Simulation summary

GGA-PBEsol gives NiRhAl2 (space group P4/mmm) (lattice parameters set to TiRhAl2 values) a mean distance to the nearest neighbour of 2.739 Å and a mean distance from the Ni site to its 12 nearest neighbours of 2.740 Å. GGA-PBEsol gives ZrVC (space group R3m) (lattice parameters set to ZrTiC values) a mean distance to the nearest neighbour of 2.144 Å and a mean distance from the V site to its 3 nearest neighbours of 2.058 Å. GGA-PBEsol predicts that Li2Sn (space group P63/mmc) (on the lattice of Ti2Sn) has a mean distance to the nearest neighbour of 2.734 Å and a mean distance from the Li site to its first shell of neighbours of 2.964 Å. GGA-PBEsol gives ordered Sc0.5In0.5N (space group P3m1) (ε_biax = +3.6% in the (0001) plane, all other strains zero) a mean distance to the nearest neighbour of 2.152 Å, a shortest distance from In to its first shell of neighbours of 2.205 Å and a longest distance from In to its first shell of neighbours of 2.213 Å. r2SCAN meta-GGA gives GaBAs2 (space group R3m) (ε_biax = +2.4% in the (0001) plane, all other strains zero) a mean distance to the nearest neighbour of 2.204 Å, a shortest distance from As to its first shell of neighbours of 2.077 Å and a longest distance from As to its first shell of neighbours of 2.456 Å. GGA-PBEsol gives Pd (space group Fm-3m) (-3% biaxial strain in the (001) plane, other dimensions held) a mean distance to the nearest neighbour of 2.659 Å, a shortest distance from Pd to its first shell of neighbours of 2.659 Å and a longest distance from Pd to its first shell of neighbours of 2.700 Å. GGA-PBEsol gives wurtzite ZnTe (ε_biax = -3.6% in the (0001) plane, all other strains zero) a mean distance to the nearest neighbour of 2.562 Å, a shortest distance from Te to its first shell of neighbours of 2.562 Å and a longest distance from Te to its first shell of neighbours of 2.580 Å. r2SCAN meta-GGA predicts that cubic Li3Sb (under uniaxial strain of +1% in the [111] direction, other dimensions fixed) has a mean distance to the nearest neighbour of 2.831 Å, a shortest distance from Li to its first shell of neighbours of 2.830 Å and a longest distance from Li to its first shell of neighbours of 2.861 Å. GGA-PBEsol predicts that ZrSiC2 (space group R3m) (+2.25% uniaxial strain along [0001], other dimensions held) has a mean distance to the nearest neighbour of 1.991 Å, a shortest distance from C to its first shell of neighbours of 1.927 Å and a longest distance from C to its first shell of neighbours of 2.124 Å. GGA-PBEsol predicts that Ti2CuGa (space group I4/mmm) (lattice parameters set to Ti2CuAl values) has a mean distance to the nearest neighbour of 2.731 Å and a mean distance from the Ga site to its 12 nearest neighbours of 2.749 Å. GGA-PBEsol predicts that GaAlN2 (space group R-3m) (+2% biaxial strain in the (11-20) plane, other dimensions held) has a mean distance to the nearest neighbour of 2.076 Å, a shortest distance from N to its first shell of neighbours of 2.061 Å and a longest distance from N to its first shell of neighbours of 2.138 Å. GGA-PBEsol gives TiB2 (space group P6/mmm) (on the lattice of ZrB2) a mean distance to the nearest neighbour of 2.057 Å and a mean distance from the Ti site to its 12 nearest neighbours of 2.528 Å. r2SCAN meta-GGA gives ordered Sn0.5Ge0.25Si0.25 (space group P-4m2) (ε_biax = +3.6% in the (001) plane, all other strains zero) a mean distance to the nearest neighbour of 2.684 Å, a shortest distance from Si to its first shell of neighbours of 2.677 Å and a longest distance from Si to its first shell of neighbours of 2.677 Å. r2SCAN meta-GGA predicts that Rb2S (space group Fm-3m) (lattice parameters set to Rb2Se values) has a mean distance to the nearest neighbour of 3.487 Å and a mean distance from the S site to its 8 nearest neighbours of 3.487 Å. GGA-PBEsol gives TiSi2C3 (space group I-4m2) (+1% biaxial strain in the (001) plane, other dimensions held) a mean distance to the nearest neighbour of 1.927 Å, a shortest distance from C to its first shell of neighbours of 1.903 Å and a longest distance from C to its first shell of neighbours of 2.024 Å. GGA-PBEsol gives AuCu3-type YIn3 (lattice parameters set to YSn3 values) a mean distance to the nearest neighbour of 3.285 Å and a mean distance from the In site to its 12 nearest neighbours of 3.285 Å. r2SCAN meta-GGA gives Al4P3Sb (space group R3m) (on the lattice of Al4P3As) a mean distance to the nearest neighbour of 2.349 Å and a mean distance from the Sb site to its 4 nearest neighbours of 2.531 Å. GGA-PBEsol gives GaBP2 (space group P3m1) (+3% biaxial strain in the (0001) plane, other dimensions held) a mean distance to the nearest neighbour of 2.104 Å, a shortest distance from P to its first shell of neighbours of 1.986 Å and a longest distance from P to its first shell of neighbours of 2.356 Å. GGA-PBEsol predicts that ScAlN2 (space group P4/mmm) (-1.5% uniaxial strain along [110], other dimensions held) has a mean distance to the nearest neighbour of 2.113 Å, a shortest distance from Sc to its first shell of neighbours of 2.113 Å and a longest distance from Sc to its first shell of neighbours of 2.155 Å. r2SCAN meta-GGA gives NiSi3P4 (space group I-42m) (+2% biaxial strain in the (001) plane, other dimensions held) a mean distance to the nearest neighbour of 2.222 Å, a shortest distance from Ni to its first shell of neighbours of 2.175 Å and a longest distance from Ni to its first shell of neighbours of 2.175 Å. GGA-PBEsol predicts that Y2C (space group R-3m) (ε_biax = +4.5% in the (0001) plane, all other strains zero) has a mean distance to the nearest neighbour of 2.518 Å, a shortest distance from Y to its first shell of neighbours of 2.518 Å and a longest distance from Y to its first shell of neighbours of 2.518 Å. GGA-PBEsol predicts that PtAg (space group R-3m) (lattice parameters set to PtCu values) has a mean distance to the nearest neighbour of 2.635 Å and a mean distance from the Ag site to its 12 nearest neighbours of 2.667 Å. GGA-PBEsol gives PdBe (space group Pm-3m) (on the lattice of PdCu) a mean distance to the nearest neighbour of 2.565 Å and a mean distance from the Be site to its 8 nearest neighbours of 2.565 Å. GGA-PBEsol predicts that SrSi2 (space group I41/amd) (lattice parameters set to LaSi2 values) has a mean distance to the nearest neighbour of 2.585 Å and a mean distance from the Sr site to its 12 nearest neighbours of 3.204 Å. r2SCAN meta-GGA gives HfS (space group P-6m2) (on the lattice of TiS) a mean distance to the nearest neighbour of 2.477 Å and a mean distance from the Hf site to its 6 nearest neighbours of 2.477 Å. GGA-PBEsol gives HfZr2C3 (space group I4/mmm) (lattice parameters set to HfTa2C3 values) a mean distance to the nearest neighbour of 2.235 Å and a mean distance from the Zr site to its 6 nearest neighbours of 2.248 Å. GGA-PBEsol predicts that ordered GaP0.5Sb0.5 (space group P3m1) (lattice parameters set to Ga2PAs values) has a mean distance to the nearest neighbour of 2.340 Å and a mean distance from the Sb site to its 4 nearest neighbours of 2.491 Å. GGA-PBEsol predicts that CaPd2P2 (space group I4/mmm) (lattice parameters set to SrPd2P2 values) has a mean distance to the nearest neighbour of 2.516 Å and a mean distance from the Ca site to its 16 nearest neighbours of 3.192 Å. GGA-PBEsol gives WSi (space group Pm-3m) (lattice parameters set to RuSi values) a mean distance to the nearest neighbour of 2.520 Å and a mean distance from the W site to its 8 nearest neighbours of 2.520 Å. r2SCAN meta-GGA gives AuI (space group F-43m) (remark: doubtful) a mean distance to the nearest neighbour of 2.795 Å, a lattice constant a of 6.455 Å and a mean distance from the Au site to its 4 nearest neighbours of 2.795 Å. GGA-PBEsol gives delta-HAlO2 (space group Pmn21) (ε_biax = +3% in the (001) plane, all other strains zero) a mean distance to the nearest neighbour of 1.374 Å, a shortest distance from Al to its first shell of neighbours of 1.884 Å and a longest distance from Al to its first shell of neighbours of 2.044 Å. r2SCAN meta-GGA gives TiSiC2 (space group P3m1) (under uniaxial strain of +2.25% in the [11-20] direction, other dimensions fixed) a mean distance to the nearest neighbour of 1.923 Å, a shortest distance from Ti to its first shell of neighbours of 1.983 Å and a longest distance from Ti to its first shell of neighbours of 2.127 Å.